Simulation summary

Ni [Fm-3m], in tension along [100], other stresses relaxed by PBEsol (remark: past the first instability in PBEsol) → length of the most stretched Ni–Ni bond at 45% tensile strain 2.985 angstrom